Q: What does DFT-LDA give for cubic Li4ClF3 (Pm-3m) (remark: doubtful: the cell and its end members may not have kept one structure)?
A: The energy of mixing from LiF and LiCl in the Fm-3m structure is 186.1 meV/atom.

Q: What does AM05 give for Li2ClF (P4/mmm) (remark: doubtful: it includes the strain energy of another functional's geometry)?
A: The energy of mixing from LiF and LiCl in the Fm-3m structure is 166.8 meV/atom.

Task: estimate the AM05 result for cubic Li4Cl3F (Pm-3m) (remark: doubtful: it includes the strain energy of another functional's geometry).
Answer: energy of mixing from LiF and LiCl in the Fm-3m structure 105.6 meV/atom